DFT results

Ni segregant at the Σ11 (113)[1-10] STGB in fcc Rh, on the most open Rh site of the GB, 1 solute/0.84 nm² | r2SCAN (remark: this method missed its lab check) | segregation energy from substitutional solution in bulk rhodium (negative when the solute is bound): 0.05 eV